Computed values

Formula  Space group  Functional  Result
Sc$_{3}$Ag$_{2}$Zn$_{9}$  Immm, orthorhombic  r2SCAN  optical absorption per unit volume of a small spherical particle in water between 400 and 700 nm 20 μm²/μm³; optical absorption per unit volume of a small spherical particle in water between 700 and 1350 nm 4.2 μm²/μm³
Hf$_{2}$TiNi$_{2}$Pt$_{2}$As$_{4}$  Pm, monoclinic  r2SCAN  DOS at the Fermi level 0.25 per eV per atom
Y$_{4}$IrAg$_{3}$  R$\bar{3}$m, rhombohedral  r2SCAN  ħω_p 4.47 eV; √⟨v_F²⟩ 5.06 ×10⁵ m/s; electrical resistivity times electron MFP 13.0 ×10⁻¹⁶ Ω m²; plasma frequency along the direction where it is lowest 4.23 eV; maximum Drude plasma frequency 4.59 eV; figure of merit ρλ along the optimal transport axis 12.4 ×10⁻¹⁶ Ω m²
ZrAl$_{2}$Si  I$\bar{4}$m2, tetragonal  r2SCAN  Bader volume averaged over Zr sites 15.4 Å³; Bader volume averaged over Al sites 13.5 Å³; Bader volume averaged over Si sites 23.3 Å³
Ti$_{4}$C$_{2}$PSe  P$\bar{6}$m2, hexagonal  r2SCAN  C11 331 GPa; C12 93.8 GPa; C13 110 GPa; C33 365 GPa; C44 161 GPa
Y2TiAl3  R-3m  r2SCAN  DOS at the Fermi level 0.30 per eV per atom
La3BiTe2  P-3m1  r²SCAN+rVV10  density of states at the Fermi level with spin-orbit coupling 0.53 per eV per atom
SrMg2Zn2Sn2  R-3m  r2SCAN  principal EFG component V$_{zz}$ at the Sr site -0.26 ×10²¹ V/m²; asymmetry parameter η of the Sr EFG tensor 0.00; unsigned quadrupole coupling constant (QCC) of Sr 1.90 MHz; highest nuclear quadrupole resonance frequency of strontium 0.317 MHz; principal EFG component V$_{zz}$ at the Mg site 0.14 ×10²¹ V/m²; asymmetry parameter η of the Mg EFG tensor 0.00
V3Mn  Pm-3n  r2SCAN  interband contribution to ε$_{2}$ at 3 eV 18; interband contribution to ε$_{2}$ at 5 eV 8.6
Nb$_{3}$P$_{2}$  Pnma, orthorhombic  r2SCAN  optical dielectric constant (real part, 633 nm) 2.7; imaginary dielectric function ε$_{2}$(633 nm) 23
HfTi$_{2}$GaC  P4/mmm, tetragonal  r2SCAN  net magnetization 0.14 T; spin polarisation at the Fermi level 4 %
K$_{7}$TaAs$_{4}$  Pmn2$_{1}$, orthorhombic  r²SCAN+rVV10  energy separation between the two highest valence bands 0.00 eV
BiCl3  P-31m  r²SCAN+rVV10  principal EFG component V$_{zz}$ at the Bi site 4.76 ×10²¹ V/m²; asymmetry parameter η of the Bi EFG tensor 0.00; unsigned quadrupole coupling constant (QCC) of Bi 48.5 MHz; highest nuclear quadrupole resonance frequency of bismuth 8.09 MHz; principal EFG component V$_{zz}$ at the Cl site -10.4 ×10²¹ V/m²; asymmetry parameter η of the Cl EFG tensor 0.17
LaCuZn  Pnma, orthorhombic  r2SCAN  lanthanum 5d occupation number per atom 2.7; mean energy of the filled lanthanum 5d states measured from the Fermi level -2.01 eV; lanthanum 4f occupation number per atom 0.2; mean energy of the filled lanthanum 4f states measured from the Fermi level -1.40 eV; copper 3d occupation number per atom 9.7; mean energy of the filled copper 3d states measured from the Fermi level -3.13 eV
SmCoGe$_{2}$  Cmcm, orthorhombic  r2SCAN  C44 59.4 GPa; C55 40.4 GPa; C66 52.4 GPa
HfIrPt  Cmcm, orthorhombic  r2SCAN  interband contribution to ε$_{2}$ at 0.5 eV 28; interband contribution to ε$_{2}$ at 0.75 eV 20; interband contribution to ε$_{2}$ at 1 eV 25; interband contribution to ε$_{2}$ at 1.25 eV 32; interband contribution to ε$_{2}$ at 1.5 eV 29; interband contribution to ε$_{2}$ at 2 eV 19
RbMgZnF$_{6}$  Imma, orthorhombic  HSE06  calculated min. direct gap 0.53 eV
RaPa(PO4)2  C2/c  r²SCAN shifted to the HSE06 gap  direct optical absorption onset E$_{onset}$ at 1 μm⁻¹ 3.68 eV; calculated absorption edge offset above E$_{g}$ 0.32 eV; direct optical absorption onset E$_{onset}$ at 10 μm⁻¹ 7.12 eV; direct optical absorption coefficient α at λ = 589 nm 0.00 per μm; limiting efficiency of a 0.5-micrometre-thick solar cell based on the direct absorption spectrum 0.6 %
Ca$_{2}$LaNi$_{4}$Ga$_{2}$  C2/m, monoclinic  r2SCAN  shortest Ni–Ga bond length 2.42 Å; shortest La–Ni bond length 2.83 Å; shortest Ca–Ni bond length 2.92 Å
SrCu2GeS4  Pmn21  r2SCAN  hole eff. mass (b direction) 0.69 m_0; c-axis hole effective mass 1.8 m_0; a-axis hole mass m$_{h}$,a 2.1 m_0
CsCl-type TmTl  -  r2SCAN  interband contribution to ε$_{2}$ at 3 eV 9.5; interband contribution to ε$_{2}$ at 5 eV 5.7
LiTi$_{2}$(AsO$_{4}$)$_{3}$  R$\bar{3}$c, rhombohedral  HSE06  calculated band gap 4.28 eV
Fe$_{2}$CoSi  Immm, orthorhombic  r2SCAN  ⟨q$_{Bader}$⟩(Fe) 0.16 e; ⟨q$_{Bader}$⟩(Co) -0.31 e; ⟨q$_{Bader}$⟩(Si) -0.01 e
Y$_{3}$CoGa$_{5}$  P$\bar{6}$2m, hexagonal  r2SCAN  wavelength of the dip in reflectivity 440 nm; reflectance at the dip 50 %